SevenNet-0 (machine-learned potential) gives rhombohedral Al3 Ga2 N3 P2 [R3m, rhombohedral] (external pressure of 2.5 GPa) an atomic volume of 13.9 Å^3/atom.